Simulation summary

According to r²SCAN, trigonal Ti₃CPN (P3̄m1) has a unscreened plasma energy of free electrons of 2.57 eV, a least unscreened plasma energy over polarisations of 2.39 eV, a lowest plasmon of 21.82 eV, a plasmonic quality −ε1/ε2 at 633 nm of 0.28, a sunlight absorbed by an opaque piece of 39 % and a daylight through a 10 nm film of 26 %.
According to r²SCAN, rhombohedral Mg₂Ni₃Zn (R3̄m) has a unscreened plasma energy of free electrons of 4.55 eV, a least unscreened plasma energy over polarisations of 3.94 eV, a lowest plasmon of 12.42 eV, a plasmonic quality −ε1/ε2 at 633 nm of 0.85, a sunlight absorbed by an opaque piece of 35 % and a daylight through a 10 nm film of 35 %.
According to r²SCAN, tetragonal La₂NiCu₃Ge₄ (P4̄m2) has a unscreened plasma energy of free electrons of 4.33 eV, a least unscreened plasma energy over polarisations of 3.36 eV, a lowest plasmon of 14.64 eV, a plasmonic quality −ε1/ε2 at 633 nm of 0.08, a sunlight absorbed by an opaque piece of 42 % and a daylight through a 10 nm film of 29 %.
According to r²SCAN, tetragonal BaCu₈Zn₄ (I4/mmm) has a unscreened plasma energy of free electrons of 5.45 eV, a least unscreened plasma energy over polarisations of 5.28 eV, a lowest plasmon of 11.04 eV, a plasmonic quality −ε1/ε2 at 633 nm of 1.2, a sunlight absorbed by an opaque piece of 28 % and a daylight through a 10 nm film of 33 %.
At the r²SCAN level, Mg2Ag5Zn5 (C2/m) shows a unscreened plasma energy of free electrons of 7.29 eV, a least unscreened plasma energy over polarisations of 6.71 eV, a lowest plasmon of 9.19 eV, a plasmonic quality −ε1/ε2 at 633 nm of 0.98, a sunlight absorbed by an opaque piece of 21 % and a daylight through a 10 nm film of 23 %.
At the r²SCAN level, monoclinic La₃Cu₄Ga₂ (C2/m) shows a unscreened plasma energy of free electrons of 3.33 eV, a least unscreened plasma energy over polarisations of 2.64 eV, a lowest plasmon of 12.50 eV, a plasmonic quality −ε1/ε2 at 633 nm of 0.47, a sunlight absorbed by an opaque piece of 38 % and a daylight through a 10 nm film of 33 %.
According to r²SCAN, tetragonal Zr₃Ru₅Si₂ (P4/mbm) has a unscreened plasma energy of free electrons of 1.71 eV, a least unscreened plasma energy over polarisations of 1.39 eV, a lowest plasmon of 20.61 eV, a sunlight absorbed by an opaque piece of 47 %, a daylight through a 10 nm film of 17 % and a width of hyperbolic range of 0.00 eV.
According to r²SCAN, orthorhombic YSc₂RhPd₂Sn₃ (Amm2) has a unscreened plasma energy of free electrons of 2.94 eV, a least unscreened plasma energy over polarisations of 1.32 eV, a lowest plasmon of 14.33 eV, a sunlight absorbed by an opaque piece of 48 %, a daylight through a 10 nm film of 19 % and a width of hyperbolic range of 0.44 eV.